First-principles data

monoclinic ordered BaGa1.5Al0.5 (Cm, #8) by r²SCAN -> Drude plasma energy ħΩ_p 2.11 eV, Fermi-surface rms average of vF 5.53 ×10⁵ m/s, λ × ρ0 65.9 ×10⁻¹⁶ Ω m², smallest intraband plasma frequency 1.57 eV, maximum plasma energy ħω_p 2.57 eV, resistivity × MFP along the best axis 47.6 ×10⁻¹⁶ Ω m²
Sr8InBi5 (I-4) by r2SCAN+rVV10 -> Drude plasma energy ħΩ_p 1.14 eV, Fermi-surface rms average of vF 2.26 ×10⁵ m/s, λ × ρ0 99.0 ×10⁻¹⁶ Ω m², smallest intraband plasma frequency 1.04 eV, maximum plasma energy ħω_p 1.19 eV, resistivity × MFP along the best axis 91.6 ×10⁻¹⁶ Ω m²
tetragonal V2NiSi (P4/mmm, #123) by r²SCAN -> Drude plasma energy ħΩ_p 4.09 eV, Fermi-surface rms average of vF 3.58 ×10⁵ m/s, λ × ρ0 11.8 ×10⁻¹⁶ Ω m², smallest intraband plasma frequency 2.98 eV, maximum plasma energy ħω_p 4.55 eV, resistivity × MFP along the best axis 9.39 ×10⁻¹⁶ Ω m²
YGa (Cmcm) by r²SCAN -> Drude plasma energy ħΩ_p 3.26 eV, Fermi-surface rms average of vF 4.29 ×10⁵ m/s, λ × ρ0 20.9 ×10⁻¹⁶ Ω m², smallest intraband plasma frequency 2.62 eV, maximum plasma energy ħω_p 3.82 eV, resistivity × MFP along the best axis 15.1 ×10⁻¹⁶ Ω m²
orthorhombic Y2Mn3Ge4 (Cmce, #64) by r²SCAN -> Drude plasma energy ħΩ_p 2.63 eV, Fermi-surface rms average of vF 3.62 ×10⁵ m/s, λ × ρ0 28.2 ×10⁻¹⁶ Ω m², smallest intraband plasma frequency 1.94 eV, maximum plasma energy ħω_p 3.06 eV, resistivity × MFP along the best axis 22.6 ×10⁻¹⁶ Ω m²
SrAm3V4O16 (P-4m2) by r²SCAN -> Drude plasma energy ħΩ_p 0.51 eV, Fermi-surface rms average of vF 0.55 ×10⁵ m/s, λ × ρ0 114 ×10⁻¹⁶ Ω m², smallest intraband plasma frequency 0.34 eV, maximum plasma energy ħω_p 0.57 eV, resistivity × MFP along the best axis 95.3 ×10⁻¹⁶ Ω m²
BaNiSi2 (R-3m) by r²SCAN -> Drude plasma energy ħΩ_p 4.10 eV, Fermi-surface rms average of vF 5.66 ×10⁵ m/s, λ × ρ0 18.2 ×10⁻¹⁶ Ω m², smallest intraband plasma frequency 2.81 eV, maximum plasma energy ħω_p 4.61 eV, resistivity × MFP along the best axis 15.0 ×10⁻¹⁶ Ω m²
orthorhombic Ca3Mg5 (Cmmm, #65) by r²SCAN -> Drude plasma energy ħΩ_p 4.80 eV, Fermi-surface rms average of vF 6.32 ×10⁵ m/s, λ × ρ0 14.4 ×10⁻¹⁶ Ω m², smallest intraband plasma frequency 4.50 eV, maximum plasma energy ħω_p 5.11 eV, resistivity × MFP along the best axis 12.9 ×10⁻¹⁶ Ω m²